First-principles data

Compound & Case & Functional & Remark & Reaction energy (from the separated reactants to the adsorbed products) [eV] \\
\hline
clean Ru(0001) surface & reaction HfI4 → HfI3* + I* at a full inhibitor layer of ethanol (bound by EtOH → C2H5O* + ½ H2; 5.7 per nm²), less one molecule per cell,, 1.57 nm² of surface per supercell & optB88-vdW//r2SCAN+rVV10 & not checked against measurements; the inhibitors move aside, over an unknown barrier & -2.84 \\